Computed values

trigonal PbMn2O6(11-20) surface in P-31m, 9.8 Å film; r²SCAN (remark: not the ground state); electron affinity χ 6.36 eV
monoclinic CaSn2Se3(0 1 0) surface in C2/m, 12.7 Å film; DFT-LDA; electron affinity χ 4.68 eV
orthorhombic ordered PbS0.4Se0.2Te0.4(0 1 0) surface in Imm2, 12.4 Å film; GGA-PBEsol; electron affinity χ 3.55 eV
beta-Co2As2O7(1 1 0) surface in C2/m, 14.9 Å film; r²SCAN (remark: doubtful: the cells may differ in a second way, such as a distortion that only some of them made, so their differences needn't come from the stated change); electron affinity χ 4.53 eV
orthorhombic ordered Hg0.4Zn0.6S0.4Te0.6(1 0 0) surface in Imm2, 8.4 Å film; r²SCAN; electron affinity χ 4.24 eV
rhombohedral LaOH(11-20) surface in R-3m, 8.0 Å film; GGA-PBEsol; electron affinity χ 1.34 eV
RhAlCl6, sheet; HSEsol; electron affinity χ 4.47 eV
orthorhombic ordered InP0.2As0.8(1 0 0) surface in Imm2, 8.6 Å film; GGA-PBEsol; electron affinity χ 4.04 eV
hexagonal RbK2Bi(11-20) surface in P-6m2, 6.2 Å film; r²SCAN+D4; electron affinity χ 1.77 eV
ScSe2, V(Se)^× defect (4-fold site) in a sheet, 36-atom cell; GGA-PBEsol; electron affinity χ 4.42 eV
monoclinic Sc2AlNbO7(0 1 0) surface in Cm, 13.3 Å film; HSE; electron affinity χ 1.88 eV
Sr2CaI6, neutral Ca vacancy in a sheet, 45-atom cell; HISS; electron affinity χ 5.58 eV
AcLaS4 in Cm, (010) surface, 5.2 Å film; HSE; electron affinity χ 2.13 eV
trigonal NaFeO6I(11-20) surface in P312, 5.0 Å film; GGA-PBEsol; electron affinity χ 5.93 eV
triclinic NbOBr2 in P-1, nanosheet, 2 layers; r²SCAN; electron affinity χ 4.87 eV
monoclinic ordered Mg0.4Zn0.6S0.2Se0.8(0 1 0) surface in Cm, 8.1 Å film; GGA-PBEsol; electron affinity χ 3.67 eV